First-principles data

Q: What does LAK on r²SCAN geometries give for an O atom (bonded to 1 In, 1 Ga and 1 Zn; 3.79 Å from the defect) at an O vacancy (charge 0; the missing O was bonded to 1 In, 1 Ga and 1 Zn; nearest metals Zn at 2.2 Å, In at 2.2 Å, Ga at 2.6 Å, Zn at 3.2 Å and Zn at 3.3 Å) in amorphous InGaZnO4 of low density (5.53 g/cm³) (remark: such values missed their lab check; a learned potential made the glass; it may ionize in a larger cell; the sign means little, as η is near 1)?
A: The quadrupole coupling C_Q of ¹⁷O is -4.39 MHz.